compound & space group & case & theory & result \\
\hline
rhombohedral AlCoCu6 & R-3m, rhombohedral & Au on the Co site (AuCo), sublattice concentration 1/4 & r2SCAN & DOS within ~0.4 eV of E_F 0.332 states/eV per atom; spin polarization near E_F -12.02 %; net spin magnetization integrated over the cell 5.581 Bohr magnetons; largest local magnetic moment (spin contribution) 1.879 Bohr magnetons \\
monoclinic Ru17Zr & C2/m, monoclinic & middle dopant pair & HSE06 & DOS within ~0.4 eV of E_F 0.669 states/eV per atom \\